Simulation summary

CuHg₂Tm₅ (I4/mcm, no. 140) by r2SCAN meta-GGA → density 11.02 g/cm³, energy above competing phases 90 meV/atom, states at Fermi level 1.00 per eV per atom
lithium carbonate (Li₂CO₃) (P4₂mc, no. 105) by r2SCAN meta-GGA → density 1.78 g/cm³, energy above competing phases 33 meV/atom, cohesive energy 5.21 eV/atom; vs lab value: Li2CO3 (C2/c): density 2.11 g/cm³ (273 K)
MnNa₂Te₂ (Ibam, no. 72) by r2SCAN meta-GGA → largest atomic moment 4.22 μB, magnetisation 0.00 T, lead of parallel spins over the best other order -185 meV per magnetic atom
GdWC2 (Pnma) by r2SCAN meta-GGA → theoretical band gap 0.00 eV